Co3 Ni2 Pd1 (P3m1), (11-20)-oriented surface, slab thickness = 3.8 Å
functional: DFT (r2SCAN)
surface energy: 2.16 J/m²

Ag3 Ga3 Mg1 (R-3), (0001)-oriented surface, slab thickness = 10.4 Å
functional: OFR2
remark: doubtful: it includes the strain energy of another functional's geometry
surface energy: 1.00 J/m²